{"formula": "niobium iron antimonide (110) [F-43m] grown on barium titanate (010) [Amm2]", "xc": "r²SCAN+rVV10 with HSE06 band edges", "VBO (NbFeSb relative to BaTiO3) [eV]": 3.12, "CBO (NbFeSb relative to BaTiO3) [eV]": 0.862}
{"formula": "indium(001) [I4/mmm] on top of CoPt(101) [P4/mmm], lattice match 3", "xc": "r²SCAN+rVV10", "ideal work of separation (W_sep) [J/m^2]": 2.36, "shortest nearest-neighbour distance across the interface [Å]": 2.65, "contact potential across the interface [eV]": -1.15}
{"formula": "Fm-3m CoSi2(110) on P4/mmm Ba2Nb5O9(001)", "xc": "r²SCAN+rVV10", "ideal work of separation (W_sep) [J/m^2]": 1.32, "shortest nearest-neighbour distance across the interface [Å]": 3.34, "contact potential across the interface [eV]": 3.02}
{"formula": "Im-3m Na(100) on I4/mmm Ba2ZrO4(001)", "xc": "r²SCAN+rVV10", "shortest nearest-neighbour distance across the interface [Å]": 2.32, "interface dipole barrier [eV]": 1.65}
{"formula": "P6/mmm TaB2(10-11) on C2/m CuAl(11-2)", "xc": "r²SCAN+rVV10", "ideal work of separation (W_sep) [J/m^2]": 2.66, "shortest nearest-neighbour distance across the interface [Å]": 2.05, "contact potential across the interface [eV]": 0.110}
{"formula": "gallium phosphide (100) [F-43m] grown on Bi2OS2(001) [P4/nmm]", "xc": "r²SCAN+rVV10 with HSE06 band edges", "VBO (GaP relative to Bi2OS2) [eV]": 0.213, "CBO (GaP relative to Bi2OS2) [eV]": 1.49}
{"formula": "zirconium ditelluride/1L-ZrSe3", "xc": "r²SCAN+rVV10 with HSE06 band edges", "remark": "this method failed a lab check: a barrier's change between two contacts, against spectra", "n-type Schottky barrier [eV]": 0.450, "p-type Schottky barrier [eV]": 0.774}
{"formula": "Fm-3m Au(100) on Cmc21 Y3GaO6(110)", "xc": "r²SCAN+rVV10", "shortest nearest-neighbour distance across the interface [Å]": 2.32, "interface dipole barrier [eV]": 1.36}